| Compound | Symmetry | System | Theory | Result |
|---|---|---|---|---|
| wurtsalt ZnZrN2 | P3m1 | partner: Ag(111), face: (1 0 2) | r2SCAN | work of adhesion to Ag(111) by r2SCAN 0.91 J/m²; wetting ratio with Ag(111) by r2SCAN 0.50 |
| LiGeSe2 | #2 | - | r2SCAN | work of adhesion to Ag(111) by r2SCAN 0.35 J/m²; energy of the interface with Ag(111) by r2SCAN 0.72 J/m²; wetting ratio with Ag(111) by r2SCAN 0.19 |
| BaCa2O3 | P-3m1 | - | r2SCAN | work of adhesion to Ag(111) by r2SCAN 0.38 J/m²; energy of the interface with Ag(111) by r2SCAN 1.02 J/m²; wetting ratio with Ag(111) by r2SCAN 0.21 |
| ZnBe3Te4 | P-43m | - | r2SCAN | work of adhesion to Ag(111) by r2SCAN 0.45 J/m²; wetting ratio with Ag(111) by r2SCAN 0.25 |
| MgCd2ZnTe4 | #82 | - | r2SCAN | work of adhesion to Ag(111) by r2SCAN 0.52 J/m²; wetting ratio with Ag(111) by r2SCAN 0.29 |
| Zn2GaO2N | P63mc | partner: Ag(111) | r2SCAN | work of adhesion to Ag(111) by r2SCAN 0.77 J/m²; wetting ratio with Ag(111) by r2SCAN 0.42; energy of the interface with Ag(111) by r2SCAN 1.59 J/m² |
| Na6ZnBr8 | #225 | - | r2SCAN | work of adhesion to Ag(111) by r2SCAN 0.19 J/m²; wetting ratio with Ag(111) by r2SCAN 0.10 |
| MgSc2O4 | #62 | - | r2SCAN | work of adhesion to Ag(111) by r2SCAN 0.44 J/m² |
| melilite-type Ba2ZnGe2O7 | - | - | r2SCAN | work of adhesion to Ag(111) by r2SCAN 0.18 J/m²; energy of the interface with Ag(111) by r2SCAN 1.54 J/m²; wetting ratio with Ag(111) by r2SCAN 0.10 |
| SrMg2O3 | P-3m1 | - | r2SCAN | work of adhesion to Ag(111) by r2SCAN 0.39 J/m²; energy of the interface with Ag(111) by r2SCAN 1.06 J/m²; wetting ratio with Ag(111) by r2SCAN 0.22 |